DFT results

Task: estimate the DFT-r2SCAN result for the 189Os Mössbauer parameters of Ra<sub>2</sub>ScOsO<sub>6</sub> (space group Fm-3m, #225).
Answer: Os Mössbauer quadrupole coupling constant e²qQ 0.15 mm/s, main component V<sub>zz</sub> of the EFG tensor at Os 0.21 ×10²¹ V/m² and EFG asymmetry parameter η at the Os site 0.00